GW (G0W0 from LDA) run on BeTe in F-43m, at 4 GPa finished: calculated band gap = 2.60 eV [experimental value: BeTe (zinc blende, F-43m) at ambient pressure: band gap 2.8 eV (300 K, indirect, optical reflection)]
HSE06@PBE run on rocksalt MgSe finished: calculated band gap = 2.73 eV [experimental value: MgSe (zinc blende, F-43m): band gap 4.05 eV (300 K)]
WC run on Bi2ClLuO4 in P4/mmm finished: calculated band gap = 1.13 eV
GW (G0W0 from PBE) run on ordered Sc0.5Al0.5N in R-3m, (0001) plane strained biaxially by +1.6% finished: calculated band gap = 1.92 eV